Simulation summary

Crystal	Symmetry	Theory	Result
LaCuAs2	P4/nmm	DFT-r2SCAN	first-neighbor distance r(Cu–As) 2.49 Å; nearest-neighbour As–As distance 2.84 Å; first-neighbor distance r(La–As) 3.10 Å
CdFe₄La₃O₁₂	Pm, #6	r2SCAN+U	first-neighbor distance r(Fe–O) 1.95 Å; first-neighbor distance r(Cd–O) 2.27 Å; first-neighbor distance r(La–O) 2.39 Å
CuSnZr	P6₃mc, #186	DFT-r2SCAN	first-neighbor distance r(Cu–Sn) 2.61 Å; first-neighbor distance r(Zr–Cu) 2.85 Å
N₂Sc₃Zn	P6₃/mmc, #194	DFT-r2SCAN	first-neighbor distance r(Sc–N) 2.20 Å; first-neighbor distance r(Zn–Sc) 2.98 Å
Ag₅CuY₆	Immm, #71	DFT-r2SCAN	first-neighbor distance r(Y–Cu) 3.06 Å; first-neighbor distance r(Y–Ag) 3.09 Å
BaSnO3	P21/c	DFT-r2SCAN	first-neighbor distance r(Sn–O) 1.99 Å; first-neighbor distance r(Ba–O) 2.58 Å
Al₂InZr	P4/mmm, #123	DFT-r2SCAN	first-neighbor distance r(In–Al) 2.97 Å; first-neighbor distance r(Zr–Al) 2.97 Å
Au₆MgTi	C2/m, #12	DFT-r2SCAN	nearest-neighbour Au–Au distance 2.85 Å; first-neighbor distance r(Ti–Au) 2.86 Å; first-neighbor distance r(Mg–Au) 2.89 Å
GaPt₉Y₂	P4/mmm, #123	DFT-r2SCAN	first-neighbor distance r(Pt–Ga) 2.74 Å; nearest-neighbour Pt–Pt distance 2.74 Å; first-neighbor distance r(Y–Pt) 2.87 Å
LaIr5Si2	Immm	DFT-r2SCAN	first-neighbor distance r(Ir–Si) 2.33 Å; first-neighbor distance r(La–Si) 3.18 Å
NiPd₅Zn₂	Pbam, #55	DFT-r2SCAN	first-neighbor distance r(Ni–Pd) 2.50 Å; first-neighbor distance r(Pd–Zn) 2.59 Å
Zr6PdIn	Pm-3	DFT-r2SCAN	nearest-neighbour Zr–Zr distance 2.71 Å; first-neighbor distance r(Zr–Pd) 3.09 Å; first-neighbor distance r(Zr–In) 3.12 Å